formula  space group  case  method  remark  mean change in bond length on relaxing from the ideal cut [%]  largest distance between nuclei across the wire [Å]
tetragonal Al<sub>3</sub>Hf  #139  unsupported nanowire of diameter 0.62 nm with its axis along [100], made, D0₂₂ phase, 7 atoms per 1D unit cell, Al<sub>5</sub>Hf<sub>2</sub>  r2SCAN  magnetic here, unlike the bulk, perhaps spuriously  -4.6  4.3
tetragonal Pt<sub>2</sub>Si (diplatinum silicide)  #139  unsupported nanowire of diameter 0.65 nm with its axis along [110], made, 12-atom Pt<sub>8</sub>Si<sub>4</sub> repeat unit  r2SCAN  partly reconstructed from the ideal cut  -0.2  4.5
orthorhombic NiSi (nickel monosilicide)  #62  unsupported nanowire of diameter 1.51 nm with its axis along [001], made, 84-atom Ni<sub>42</sub>Si<sub>42</sub> repeat unit  r2SCAN  partly reconstructed from the ideal cut  0.4  14.2
cubic Ni (nickel)  #225  unsupported nanowire of diameter 0.47 nm with its axis along [111], made, 10-atom repeat unit  PBEsol  -  -2.8  3.9